Computed values

Mo3Zn2C in No. 213 | DFT-r2SCAN | minimum site-exchange energy of two unlike atoms 1.55 eV
LiNiRuGe in No. 62 | DFT-PBEsol | minimum site-exchange energy of two unlike atoms 0.22 eV